Computed values

Crystal  Space group  Functional  Result
Rb$_{2}$In$_{2}$As$_{2}$O$_{7}$  P-3m1, No. 164  r²SCAN  ab-plane hole mass 9.7 m_0; m$_{h}$* along c 6.2 m_0
Zr$_{2}$Pt$_{2}$SnGe  Pm, No. 6  r²SCAN  hole effective mass along the b axis 0.67 m_0; effective hole mass along a direction tilted 13° from the normal to the b–c plane 0.77 m_0; hole effective mass m$_{h}$* at 13° from [001] 0.88 m_0
C$_{15}$H$_{22}$O  P2$_{1}$, No. 4  r2SCAN+rVV10  hole effective mass along the b axis 7.0 m_0
K$_{2}$MnSn$_{3}$O$_{8}$  R3m, No. 160  r2SCAN+U  ab-plane hole mass 1.9 m_0
Rb2NaMnO4  P21/m  r2SCAN+U  hole effective mass along the b axis 4.2 m_0; m$_{h}$* at 17° from [101] 18 m_0; effective mass of holes in the [10−1] direction 36 m_0
Rb$_{2}$ZnNp$_{2}$S$_{6}$  C2/m, No. 12  r2SCAN+rVV10  hole effective mass along the b axis 14 m_0; a-axis hole effective mass 24 m_0
K$_{3}$Tl$_{3}$CrBr$_{8}$  C2/m, No. 12  r2SCAN+U+rVV10  m$_{h}$* at 21° from [101] 7.1 m_0; hole effective mass along the b axis 16 m_0; m$_{h}$* at 13° from [10−1] 19 m_0
C$_{28}$H$_{32}$B$_{2}$N$_{8}$O$_{2}$S$_{4}$U  P-1, No. 2  r2SCAN+rVV10  m$_{h}$* at 3° from [1−10] 1.1 m_0; m$_{h}$* at 11° from [110] 15 m_0
C15H10ClNO  P-1  r2SCAN+rVV10  m$_{h}$* at 8° from [11−1] 1.7 m_0; hole effective mass at 25° from the b axis 18 m_0
La2AuAlSe5  Cmc21  r2SCAN+rVV10  hole effective mass along the b axis 0.52 m_0; a-axis hole effective mass 0.81 m_0; m$_{h}$* along c 2.6 m_0
InAlSe2  Cm  r2SCAN+rVV10  valence-band hole effective mass at an angle of 17° to a 0.33 m_0; hole effective mass m$_{h}$* at 17° from the (001) normal 0.80 m_0; hole effective mass along the b axis 1.2 m_0
IrMg₂O₆Zn  R3, No. 146  r²SCAN  ab-plane hole mass 4.1 m_0; m$_{h}$* along c 4.2 m_0
Na$_{2}$RhF$_{5}$  Cmcm, No. 63  r²SCAN  a-axis hole effective mass 2.7 m_0; m$_{h}$* along c 48 m_0
Ca$_{2}$Ta$_{2}$O$_{7}$  P2$_{1}$, No. 4  r²SCAN  hole effective mass along the b axis 2.3 m_0; valence-band hole effective mass at an angle of 6° to a 10 m_0; hole effective mass m$_{h}$* at 6° from the (001) normal 16 m_0
Cu$_{5}$PSe$_{4}$Cl$_{2}$  Amm2, No. 38  r²SCAN  hole effective mass along the b axis 0.74 m_0; m$_{h}$* along c 2.4 m_0; a-axis hole effective mass 6.5 m_0
Np$_{2}$PuS$_{6}$  Immm, No. 71  r²SCAN  hole effective mass along the b axis 0.59 m_0; a-axis hole effective mass 3.3 m_0; m$_{h}$* along c 3.5 m_0
Cr$_{2}$O$_{2}$ClF  Pmm2, No. 25  r2SCAN+U+rVV10  hole effective mass along the b axis 0.60 m_0; a-axis hole effective mass 3.2 m_0; m$_{h}$* along c 29 m_0
RbNaSnO$_{3}$  C2/c, No. 15  r²SCAN  m$_{h}$* along c 1.6 m_0; effective mass of holes normal to the (100) plane 8.9 m_0; hole effective mass along the b axis 45 m_0
TlCa$_{2}$MnCl$_{8}$  P2/m, No. 10  r2SCAN+U+rVV10  hole effective mass along the b axis 0.66 m_0; m$_{h}$* at 11° from [10−1] 3.6 m_0; m$_{h}$* at 14° from [101] 20 m_0
HgNiO$_{2}$  R-3m, No. 166  r2SCAN+U  ab-plane hole mass 3.7 m_0; m$_{h}$* along c 1.6 m_0
RbBiAuCl$_{6}$  C2, No. 5  r2SCAN+rVV10  hole effective mass along the b axis 12 m_0; m$_{h}$* at 12° from [101] 23 m_0; m$_{h}$* at 16° from [10−1] 44 m_0
Cs$_{2}$Pu(PO$_{4}$)$_{2}$  P-3m1, No. 164  r²SCAN  ab-plane hole mass 1.7 m_0
CsNa2TlI4  P2/m  r2SCAN+rVV10  hole effective mass m$_{h}$* at 9° from [001] 0.64 m_0; hole effective mass along the b axis 2.1 m_0; effective hole mass along a direction tilted 9° from the normal to the b–c plane 5.4 m_0
P$_{2}$TeSe$_{6}$  R3, No. 146  r2SCAN+rVV10  ab-plane hole mass 1.5 m_0; m$_{h}$* along c 2.2 m_0